Crystal  Space group  Case  Method  Result
ZrSiC2  P3m1  P3m1 order with 12% unlike pairs  HSE06@PBE  calculated band gap 1.38 eV
MoSSe  -  nanosheet, +2% biaxial strain in its plane  PET-OMAD-S (machine-learned potential)  min. optical phonon freq. at Γ (imag. as negative) 200.1 cm-1
SrHfSb2Te2  P4mm  -  DFT-PBE  min. optical phonon freq. at Γ (imag. as negative) 47.74 cm-1
Ti4LiNaO6  P-3m1  -  DFT-PBE  a 3.034 Å; c-axis lattice parameter 15.09 Å; mass density 4.382 g cm⁻³; ⟨dNN⟩ 2.127 Å